Calculated properties

Within LAK on r2SCAN geometries, an O atom (bonded to 3 In and 1 Zn at 1.91 to 2.41 Å) in low-density a-InGaZnO4 (ρ = 5.24 g/cm³) (quenched sample no. 3, free of defects) (remark: such values missed their lab check; a learned potential made the glass) is found to have a ¹⁷O NMR quadrupolar coupling parameter C_Q of 2.41 MHz.